Computed values

## Al2SrO4 (P2_1, No. 4)
r²SCANh results
net magnetic moment: 0.00 μB per atom

## MoLa3Si6O18 (P3, No. 143)
r2SCAN results
remark: the magnetic order is undecided
net magnetic moment: 0.11 μB per atom

## CuYSb2 (P4/nmm, No. 129)
r2SCAN results
net magnetic moment: 0.00 μB per atom

## BiPuLi (Pnma, No. 62)
r2SCAN results
net magnetic moment: 2.00 μB per atom

## Sn4Pb11AgTe16 (P1, No. 1)
HSEsol results
net magnetic moment: 0.00 μB per atom

## InScS3 (Cmc2_1, No. 36)
optB86b-vdW results
net magnetic moment: 0.00 μB per atom

## Cu3Au-type InLa3
PBEsol results
net magnetic moment: 0.00 μB per atom

## wurtzite-derived SnCdN2
r2SCAN results
net magnetic moment: 0.00 μB per atom